{"formula": "Pb₃CdSSe₃", "sg": "P1", "case": "silver atom occupying a cadmium lattice site, 1 in 4", "xc": "DFT-r2SCAN", "substitution energy E_sub [eV]": 1.53}
{"formula": "Ba2PtZn3Ga4", "sg": "P-4m2", "case": "Ag substituting for Pt, 1 in 4", "xc": "DFT-r2SCAN", "substitution energy E_sub [eV]": 1.28}
{"formula": "KBrF6", "sg": "R-3m", "case": "Cs substituting for K, 1 in 8", "xc": "PET-OMat-S (machine-learned potential)", "substitution energy E_sub [eV]": -0.16}
{"formula": "HfGe₂", "sg": "C2/c", "case": "silicon atom occupying a germanium lattice site (8-fold site), 1 in 20", "xc": "PET-OMat-S (machine-learned potential)", "substitution energy E_sub [eV]": -0.02}
{"formula": "FeCo₅Ga₂", "sg": "I4/mmm", "case": "aluminum atom occupying a gallium lattice site, 1 in 8", "xc": "DFT-PBEsol", "substitution energy E_sub [eV]": -0.49}
{"formula": "Li2NbO3", "sg": "C2/m", "case": "Zn substituting for Li (site 3 of 3), 1 in 12", "xc": "r²SCAN+D3(BJ)-ATM", "remark": "doubtful: it includes the strain energy of another functional's geometry", "substitution energy E_sub [eV]": 3.03}
{"formula": "cubic PdSe₂", "case": "oxygen atom occupying a selenium lattice site, 1 in 16", "xc": "DFT (LDA)", "remark": "doubtful: it includes the strain energy of another functional's geometry", "substitution energy E_sub [eV]": -0.20}
{"formula": "Ba₈AuN₂", "sg": "P-1", "case": "oxygen atom occupying a nitrogen lattice site, 1 in 6", "xc": "AM05", "remark": "doubtful: it includes the strain energy of another functional's geometry", "substitution energy E_sub [eV]": -3.37}
{"formula": "W₃P", "sg": "C2", "case": "tellurium atom occupying a phosphorus lattice site, 1 in 8", "xc": "SOGGA", "substitution energy E_sub [eV]": 4.64}
{"formula": "MgGdAg", "sg": "P31m", "case": "yttrium atom occupying a gadolinium lattice site, 1 in 9", "xc": "DFT-HSE06", "remark": "not the ground state; doubtful: it includes the strain energy of another functional's geometry", "substitution energy E_sub [eV]": -0.12}
{"formula": "La3ZnO6", "sg": "Cmc21", "case": "Ga substituting for Zn, 1 in 4", "xc": "DFT-PBEsol", "substitution energy E_sub [eV]": -3.00}
{"formula": "GaAlB2As4", "sg": "Amm2", "case": "In substituting for Al, 1 in 4", "xc": "DFT-r2SCAN", "substitution energy E_sub [eV]": 1.10}
{"formula": "HfPdSi", "sg": "Pnma", "case": "scandium atom occupying a hafnium lattice site, 1 in 8", "xc": "PET-OMat-S+D3(BJ) (machine-learned potential)", "substitution energy E_sub [eV]": -0.17}
{"formula": "Mg₉Si₅", "sg": "P6₃/m", "case": "lead atom occupying a magnesium lattice site (4-fold site), 1 in 18", "xc": "DFT-r2SCAN", "substitution energy E_sub [eV]": 1.57}
{"formula": "ThSi2-type YSi2", "sg": "I41/amd", "case": "Rh substituting for Si, 1 in 20", "xc": "DFT-r2SCAN", "substitution energy E_sub [eV]": -3.12}
{"formula": "Ru₂CoAl₃", "sg": "P-3m1", "case": "nickel atom occupying a ruthenium lattice site, 1 in 12", "xc": "vdW-DF2", "remark": "doubtful: it includes the strain energy of another functional's geometry", "substitution energy E_sub [eV]": -0.27}
{"formula": "Ni2AuInSb", "sg": "P3m1", "case": "Bi substituting for Sb, 1 in 6", "xc": "DFT-PBEsol", "substitution energy E_sub [eV]": 0.78}
{"formula": "ZrIr₃B₄", "sg": "P6₃/m", "case": "carbon atom occupying a boron lattice site (6-fold site), 1 in 16", "xc": "DFT-HSE06", "substitution energy E_sub [eV]": 2.69}
{"formula": "CoAsS", "sg": "Pmn2₁", "case": "selenium atom occupying a sulfur lattice site, 1 in 8", "xc": "DFT-PBEsol", "substitution energy E_sub [eV]": 0.49}
{"formula": "TaNO", "sg": "C2/m", "case": "Na substituting for Ta (next to 4 N and 2 O), 1 in 16", "xc": "PET-OMat-S (machine-learned potential)", "substitution energy E_sub [eV]": 6.51}
{"formula": "211 MAX phase Nb₂AlC", "case": "bismuth atom occupying an aluminum lattice site, 1 in 8", "xc": "PET-MAD-S 1.6 (machine-learned potential)", "substitution energy E_sub [eV]": 1.32}
{"formula": "SbAsTe₃", "sg": "Pnma", "case": "iodine atom occupying a tellurium lattice site (next to 1 As and 2 Sb), 1 in 24", "xc": "vdW-DF", "remark": "doubtful: it includes the strain energy of another functional's geometry", "substitution energy E_sub [eV]": -0.46}
{"formula": "Sr₂AuZn₅", "sg": "P2₁/m", "case": "platinum atom occupying a gold lattice site, 1 in 4", "xc": "BEEF-vdW", "remark": "doubtful: it includes the strain energy of another functional's geometry", "substitution energy E_sub [eV]": -0.33}
{"formula": "cubic perovskite BaNbO₃", "case": "nitrogen atom occupying an oxygen lattice site, 1 in 24", "xc": "DFT-PBEsol", "remark": "doubtful", "substitution energy E_sub [eV]": 2.40}